Calculated properties

hydroxylated m-HfO2(001) with 7.6 bridging OH/nm², band of the O-H stretch of OH bonded to two Hf (one mode per cell) at the reacting site after the step O-H* + HfCl4 → O-HfCl3* + HCl, cell area 1.1 nm² by rev-vdW-DF2 (remark: such values missed their lab check in r2SCAN+rVV10; the product may have lower forms) → harmonic frequency ω 3698 cm⁻¹
intermediate complex in the ligand exchange Ta(CH3O)5 + AlH3 → TaH(CH3O)4 + AlH2(CH3O) in the gas phase, 2S+1 = 1, both reactant-side and product-side bonds present by PBE0-D3(BJ)//ωB97X-D3(BJ) (remark: not checked against measurements) → enthalpy minus the summed enthalpies of the isolated reactants, all at 298 K -169.5 kJ mol⁻¹
gas-phase dissociative ionization e⁻ + GeH(NMe2)2 → GeH(NMe2) + NMe2⁺ + 2 e⁻ by B2GP-PLYP-D3(BJ)//ωB97X-D3(BJ) (remark: not checked against measurements; a ground state's spin is unsure; the ion is taken intact, though it has a lower isomer) → thermochemical threshold at 0 K 10.11 eV
amorphous indium zinc oxide with an atomic In:Zn ratio of 1:3, Zn atom (bonded to 4 O at 1.93 to 2.12 Å), pristine, quenched model 2 by HSE06 on r²SCAN geometries (remark: such values missed their lab check; a learned potential made the glass) → ⁶⁷Zn quadrupolar coupling constant C_Q 25.7 MHz
underdense amorphous InGaZnO4 of density 5.24 g/cm³, In atom (bonded to 5 O and 1 H; to 6 O without the defect; 1.86 Å from the defect) at interstitial H (charge -1; as H on metal; nearest metals Zn at 1.8 Å, In at 1.9 Å, In at 2.8 Å, Ga at 2.8 Å and In at 3.1 Å) by HSE06 on r²SCAN geometries (remark: such values missed their lab check, which had only other elements; a learned potential made the glass; usually not the lowest form at this charge) → quadrupole coupling constant C_Q of ¹¹⁵In -283 MHz
first transition state in the aqueous cleavage of the Si-Si bond of SiH(OH)-SiH2 in the ring SiH(OH)(SiH2)4 (a cluster model of amorphous silicon) by HF2⁻, 3 further explicit waters, etchant at 1 mol/L, associative path; at this point: Si-F forms by ωB97M-V/SMD//B3LYP-D4 → WBI(Si–Si_leaving) 0.93, IAO atomic charge at the Si centre 0.83 e, IAO charge on the leaving Si 0.14 e, WBI(Si–F, forming) 0.20
single substitutional Mn impurity in the surface plane of Ta(110) by r²SCAN+rVV10 on rescaled rev-vdW-DF2 geometries (remark: the same calculation in rev-vdW-DF2 missed its lab check on pure metals; a lower magnetic state may have been missed; reference state: a lower magnetic state may have been missed) → segregation energy E_seg with respect to the same type of site at a depth of 4.6 Å (negative if this site is favoured) 0.20 eV
adsorbed Mo(CO)4 on silicon-terminated MoSi2(10-11) (hexagonal polymorph) by rev-vdW-DF2 (remark: this method missed its lab check) → formation energy w.r.t. Mo(s) + CH4(g) + H2O(g) + H2(g) 5.96 eV